interstitial Cu near the interface of amorphous Al2O3 on amorphous InGa3Zn2O8, 1.0 Å into the amorphous InGa3Zn2O8 from interface 2, bonded to 4 O at charge +3, bonded to 2 O at charge +1 / r2SCAN meta-GGA (remark: one site in one model; shallow levels aren't counted; includes a wider rearrangement of the stack; the defect moves or rebonds away from this site) / stable defect charge at EF − EV = 0, with EV that of a-InGa3Zn2O8: 3 e / equilibrium defect charge in the n-type limit, EF = EC of amorphous InGa3Zn2O8: 2 e